Task: estimate the TASK result for orthorhombic BeSiN2 (Pna21).
Answer: theoretical largest eigenvalue gap in the neighborhood of the Fermi level 6.587 eV and theoretical HOMO-LUMO gap 6.587 eV

Task: estimate the r2SCAN result for P substituting for O in Hf6O (C2/m) (1 in 4).
Answer: cell length a 5.585 Å, length of lattice vector b 9.690 Å, lattice parameter c 5.200 Å, avg. dopant–NN distance (6 neighbors) 2.439 Å and volumetric strain based on volume per atom 3.313 %

Task: estimate the r2SCAN result for a Sb-for-Bi substitution (9-fold site) in Bi3Ba7O2 (I4/mmm) (1 in 6).
Answer: density of states N(E) averaged over approximately E_F ± 0.4 eV 0.456 states/eV per atom

Task: estimate the HSE06 result for an O-for-B substitution in aluminum diboride (P6/mmm) (1 in 36) (remark: doubtful).
Answer: energy of substitution 0.07 eV

Task: estimate the PBEsol result for the (10-11) surface of CoAs2O6 (P-31m) (6.1 Å film) (remark: not the ground state).
Answer: theoretical bandgap energy 0.34 eV

Task: estimate the sX-LDA result for a neutral N-on-C antisite in Ag3CoC6N6 (P-31m) (32-atom cell).
Answer: theoretical largest eigenvalue gap in the neighborhood of the Fermi level 3.155 eV, theoretical HOMO-LUMO gap 3.155 eV, net spin magnetisation per cell 1 μB and maximum atom-resolved spin moment 1.038 μB

Task: estimate the MS-PBEl result for SrCaInN (Cmcm).
Answer: density of states N(E) averaged over approximately E_F ± 0.2 eV 0.313 states/eV per atom

Task: estimate the optB88-vdW result for a neutral Y vacancy (next to 4 S and 2 Se) in YAgSSe (Cmm2) (32-atom cell, from the pure elements) (remark: doubtful: it includes the strain energy of another functional's geometry).
Answer: E_form 7.76 eV

Task: estimate the HSE06 result for a neutral La monovacancy in Sn2Al3CoLa3 (P31m) (27-atom cell).
Answer: density of states N(E) averaged over approximately E_F ± 0.4 eV 0.337 states/eV per atom

Q: What does LDA give for Pt3Pd3W2 (C222)?
A: The density of states N(E) averaged over approximately E_F ± 0.4 eV is 0.626 states/eV per atom.

Q: What does BEEF-vdW give for an Au-for-Pt substitution in L12 AgPt3 (1 in 24)?
A: The density of states N(E) averaged over approximately E_F ± 0.4 eV is 0.866 states/eV per atom.

Q: What does WC give for the (100) surface of Pd2Au3In8 (Cmmm) (9.2 Å film)?
A: The density of states N(E) averaged over approximately E_F ± 0.2 eV is 0.421 states/eV per atom.